First-principles data

## YCuZnAs2 (space group P3m1), temperature: 300
Boltzmann equation in r2SCAN results
orientation-averaged phonon thermal conductivity at 300 K from r²SCAN Boltzmann transport calculations: 3.30 W/(m·K)
lattice thermal conductivity along the least conductive direction at 300 K (BTE, r2SCAN): 1.55 W/(m·K)
anisotropy factor κ_lat(max)/κ_lat(min) at T = 300 K from the BTE with the r2SCAN meta-GGA: 2.70
mean ratio of phonon line width to phonon frequency at 300 K (DFT-BTE, r2SCAN): 3.75 %
wave-like tunneling fraction of the lattice thermal conductivity at 300 K from the Boltzmann transport equation with r2SCAN: 4.73 %

## AuNa2P (space group Cmcm), temperature: 300
Boltzmann equation in r2SCAN results
orientation-averaged phonon thermal conductivity at 300 K from r²SCAN Boltzmann transport calculations: 1.37 W/(m·K)
lattice thermal conductivity along the least conductive direction at 300 K (BTE, r2SCAN): 1.23 W/(m·K)
anisotropy factor κ_lat(max)/κ_lat(min) at T = 300 K from the BTE with the r2SCAN meta-GGA: 1.19
mean ratio of phonon line width to phonon frequency at 300 K (DFT-BTE, r2SCAN): 5.47 %
wave-like tunneling fraction of the lattice thermal conductivity at 300 K from the Boltzmann transport equation with r2SCAN: 13.06 %

## orthorhombic vanadium(III) phosphate (space group Cmcm), temperature: 300
Boltzmann equation in r2SCAN results
remark: without scattering by spins
orientation-averaged phonon thermal conductivity at 300 K from r²SCAN Boltzmann transport calculations: 21.41 W/(m·K)
lowest directional κL at 300 K (r2SCAN): 18.2 W/(m·K)
anisotropy factor κ_lat(max)/κ_lat(min) at T = 300 K from the BTE with the r2SCAN meta-GGA: 1.42

## Be2MgS3 (space group Cmc21), temperature: 300
Boltzmann equation in r2SCAN+rVV10 results
orientation-averaged phonon thermal conductivity at 300 K from r²SCAN Boltzmann transport calculations: 25.22 W/(m·K)
κ_lat along the lowest-conductivity axis (T = 300 K, r2SCAN+rVV10): 23.5 W/(m·K)
anisotropy factor κ_lat(max)/κ_lat(min) at T = 300 K from the BTE with the r2SCAN meta-GGA: 1.13
mean ratio of phonon line width to phonon frequency at 300 K (DFT-BTE, r2SCAN): 0.62 %
wave-like tunneling fraction of the lattice thermal conductivity at 300 K from the Boltzmann transport equation with r2SCAN: 0.81 %

## Sn2HgMgP4 (space group I-42m), temperature: 300
Boltzmann equation in r2SCAN+rVV10 results
orientation-averaged phonon thermal conductivity at 300 K from r²SCAN Boltzmann transport calculations: 5.81 W/(m·K)
mode-averaged phonon linewidth normalized by frequency at 300 K in r2SCAN with van der Waals corrections: 1.0 %
wave-like tunneling fraction of the lattice thermal conductivity at 300 K from the Boltzmann transport equation with r2SCAN: 1.51 %

## Si31C33 (space group P-43m), temperature: 300
Boltzmann equation in r2SCAN results
orientation-averaged phonon thermal conductivity at 300 K from r²SCAN Boltzmann transport calculations: 267.16 W/(m·K)
lattice thermal conductivity along the least conductive direction at 300 K (BTE, r2SCAN): 267.16 W/(m·K)
anisotropy factor κ_lat(max)/κ_lat(min) at T = 300 K from the BTE with the r2SCAN meta-GGA: 1.00
mean ratio of phonon line width to phonon frequency at 300 K (DFT-BTE, r2SCAN): 0.14 %

## GaPON2 (space group C2/m), temperature: 300, grain: 20
Boltzmann equation in r2SCAN results
orientation-averaged phonon thermal conductivity at 300 K from r²SCAN Boltzmann transport calculations: 29.59 W/(m·K)
lattice thermal conductivity along the least conductive direction at 300 K (BTE, r2SCAN): 20.70 W/(m·K)
anisotropy factor κ_lat(max)/κ_lat(min) at T = 300 K from the BTE with the r2SCAN meta-GGA: 1.95
mean ratio of phonon line width to phonon frequency at 300 K (DFT-BTE, r2SCAN): 1.00 %
wave-like tunneling fraction of the lattice thermal conductivity at 300 K from the Boltzmann transport equation with r2SCAN: 1.03 %
r2SCAN orientationally averaged lattice thermal conductivity κ_lat for 20 nm grains at 300 K: 8.1 W/(m·K)

## ordered Sn0.75Ge0.25 (space group I-42d), temperature: 300
Boltzmann equation in r2SCAN results
remark: without scattering by electrons; metallic, and in good metals electrons carry most of the heat; the lattice part leaves out scattering by electrons, so may be too high
orientation-averaged phonon thermal conductivity at 300 K from r²SCAN Boltzmann transport calculations: 17.39 W/(m·K)
lattice thermal conductivity along the least conductive direction at 300 K (BTE, r2SCAN): 16.98 W/(m·K)
anisotropy factor κ_lat(max)/κ_lat(min) at T = 300 K from the BTE with the r2SCAN meta-GGA: 1.04

## AlC2P (space group I-42d), temperature: 300, grain: 20
Boltzmann equation in r2SCAN results
orientation-averaged phonon thermal conductivity at 300 K from r²SCAN Boltzmann transport calculations: 235.72 W/(m·K)
lattice thermal conductivity along the least conductive direction at 300 K (BTE, r2SCAN): 225.62 W/(m·K)
anisotropy factor κ_lat(max)/κ_lat(min) at T = 300 K from the BTE with the r2SCAN meta-GGA: 1.07
mean ratio of phonon line width to phonon frequency at 300 K (DFT-BTE, r2SCAN): 0.18 %
wave-like tunneling fraction of the lattice thermal conductivity at 300 K from the Boltzmann transport equation with r2SCAN: 0.31 %
r2SCAN orientationally averaged lattice thermal conductivity κ_lat for 20 nm grains at 300 K: 22.9 W/(m·K)

## Ga4BaTe7 (space group Pmn21), temperature: 300
Boltzmann equation in r2SCAN results
orientation-averaged phonon thermal conductivity at 300 K from r²SCAN Boltzmann transport calculations: 0.58 W/(m·K)
lattice thermal conductivity along the least conductive direction at 300 K (BTE, r2SCAN): 0.38 W/(m·K)
anisotropy factor κ_lat(max)/κ_lat(min) at T = 300 K from the BTE with the r2SCAN meta-GGA: 1.87
mean phonon Γ/ω (r2SCAN, 300 K): 2.2 %
relative coherence contribution to the lattice thermal conductivity at 300 K (r2SCAN): 19 %

## NaGeB3 (space group Pnnm), temperature: 300
Boltzmann equation in r2SCAN results
orientation-averaged phonon thermal conductivity at 300 K from r²SCAN Boltzmann transport calculations: 2.69 W/(m·K)
lowest directional κL at 300 K (r2SCAN): 1.80 W/(m·K)
anisotropy factor κ_lat(max)/κ_lat(min) at T = 300 K from the BTE with the r2SCAN meta-GGA: 1.78
mean ratio of phonon line width to phonon frequency at 300 K (DFT-BTE, r2SCAN): 5.75 %
wave-like tunneling fraction of the lattice thermal conductivity at 300 K from the Boltzmann transport equation with r2SCAN: 11.22 %

## KTlIn2Se4 (space group I422), temperature: 300
Boltzmann equation in r2SCAN+rVV10 results
orientation-averaged phonon thermal conductivity at 300 K from r²SCAN Boltzmann transport calculations: 1.00 W/(m·K)
lattice thermal conductivity along the least conductive direction at 300 K (BTE, r2SCAN): 0.54 W/(m·K)
anisotropy factor κ_lat(max)/κ_lat(min) at T = 300 K from the BTE with the r2SCAN meta-GGA: 3.54
mean ratio of phonon line width to phonon frequency at 300 K (DFT-BTE, r2SCAN): 3.80 %
wave-like tunneling fraction of the lattice thermal conductivity at 300 K from the Boltzmann transport equation with r2SCAN: 8.00 %